Computed values

formula & case & theory & remark & reaction energy to the adsorbed products, relative to the separated reactants [eV] & overall energy change of reaction from isolated reactants to isolated products [eV] \\
\hline
amorphous HfO2 with 6.7 OH per nm² & reaction O-H* + HfCpCl3 → O-Hf(C5H5)Cl2* + HCl (HfCpCl3 = trichloro(cyclopentadienyl)hafnium) at a full inhibitor layer of acetic acid (bound by AcOH + OH* → C2H3O2* + H2O; 6.7 per nm²), less one molecule per cell,, 1.19 nm² cell & r2SCAN+rVV10 & not checked against measurements; a surface atom is drawn up, over an unknown barrier; one patch of a glass that a learned potential made & 0.72 & 1.09 \\